According to optB88-vdW//rev-vdW-DF2, adsorbed SiCl(CH3)3 on Ni(111) (remark: the same calculation in rev-vdW-DF2 missed its lab check) has an E_ads (negative if bound) of -0.68 eV and a ΔE_form (ref. CH4(g), SiH4(g), HCl(g), H2(g)) of -1.06 eV.
According to vdW-DF2, AlHMe2 adsorbed on TiN(111), with a full layer of NH in the places of the next N (coverage 1.08 × 10¹⁴ cm⁻², molecular state) (remark: not checked against measurements; an idealized termination; counts from the monomer, though the vapour can be largely dimers; at best metastable, as a reacted form is lower in r2SCAN+rVV10) has an adsorption energy E_ads (negative = exothermic) of -0.66 eV.
According to rev-vdW-DF2//r2SCAN+rVV10, trisilylamine adsorbed on Si(111), with one H on each top Si atom (coverage 0.87 × 10¹⁴ cm⁻², molecular state) (remark: not checked against measurements) has an adsorption energy E_ads (negative = exothermic) of -0.36 eV.
According to RPBE//rev-vdW-DF2, adsorbed SiCl4 on W(110) (remark: the same calculation in rev-vdW-DF2 missed its lab check) has an E_ads (negative if bound) of 0.61 eV and a formation energy w.r.t. HCl(g) + SiH4(g) + H2(g) of -2.14 eV.
According to r2SCAN+rVV10, SiMe3(NMe2) adsorbed on fluorinated monoclinic ZrO2(-111), with 18.0 F per nm² (coverage 0.75 × 10¹⁴ cm⁻², molecular state) (remark: not checked against measurements; the surface is metastable, as it has a lower form; a bond of the surface opens) has an adsorption energy E_ads (negative = exothermic) of -0.82 eV.
According to r2SCAN+rVV10, C2H6 adsorbed on the clean m-HfO2(-111) surface (coverage 0.76 × 10¹⁴ cm⁻², molecular state) has an adsorption energy E_ads (negative = exothermic) of -0.43 eV.
According to r2SCAN+rVV10, H2O2 adsorbed on fluorinated β-Ga2O3(010), with 2.9 terminal F and 8.7 bridging F per nm² (coverage 0.73 per nm², intact) (remark: not checked against measurements; the surface is metastable, as it has a lower form; a bond of the surface opens) has an adsorption energy E_ads (negative = exothermic) of -1.61 eV.
According to RPBE//rev-vdW-DF2, atomic Cl adsorbed on Co(0001) (remark: the same calculation in rev-vdW-DF2 missed its lab check) has an E_ads (negative if bound) of -3.19 eV and a formation energy relative to HCl(g) and H2(g) of -0.99 eV.
At the HSE06-D3//r2SCAN+rVV10 level, In(NMe2)3 adsorbed on fluorinated bixbyite In2O3(111), with 10.1 F per nm² (coverage 0.56 per nm², intact) (remark: not checked against measurements; the gap nearly closes, so it's sensitive to the cell and method; one of several forms of this termination; counts from the monomer, though the vapour can be largely dimers; a bond of the surface opens) shows an adsorption energy E_ads (negative = exothermic) of -3.84 eV.
At the optB88-vdW//rev-vdW-DF2 level, PF3 adsorbed on Al-terminated RuAl(100) precovered with 7.4 Al per nm² (1.07 nm² cell) (remark: the same calculation in rev-vdW-DF2 missed its lab check on clean surfaces) shows an E_ads (negative if bound) of -0.68 eV.
At the ωB97M-V//r2SCAN+rVV10 level, Si(nPr)Cl3 adsorbed on α-cristobalite SiO2(101) with 4.9 single silanols per nm² (coverage 0.61 × 10¹⁴ cm⁻², molecular state) (remark: the same calculation in r2SCAN+rVV10 missed its lab check) shows an adsorption energy E_ads (negative = exothermic) of -0.65 eV.
At the RPBE//rev-vdW-DF2 level, adsorbed N2 on Ir(211) (remark: the same calculation in rev-vdW-DF2 missed its lab check) shows an E_ads (negative if bound) of -0.62 eV and a formation energy relative to NH3(g) and H2(g) of 0.99 eV.